Simulation summary

crystal & symmetry & case & functional & computed electronic band gap [eV] \\
\hline
Pb$_{6}$S$_{5}$Se & P$\bar{3}$m1, #164 & biaxially strained by +1.5% in the (0001) plane & revPBE & 0.43 \\